Computed values

| compound | symmetry | method | remark | result | experiment |
|---|---|---|---|---|---|
| Ag1 S6 Ti3 | P-31c | r2SCAN | - | energy of formation -1.4 eV/atom | - |
| Cs1 Fe2 K1 O4 | I-4 | r2SCAN | - | energy of formation -1.8 eV/atom | - |
| cubic SrF2(110) slab | - | r2SCAN | - | surface energy 0.6 J/m2 | SrF2 (fluorite, Fm-3m): surface energy = 0.356 J/m² (controlled cleavage) |
| Bi1 Gd1 Pd6 Pt2 | Amm2 | r2SCAN | the magnetic order is undecided | largest atomic moment 7.00 μB; magnetisation 0.49 T; size of the spin polarisation at Fermi level 1 %; lead of parallel spins over the best other order 2288 meV per magnetic atom | - |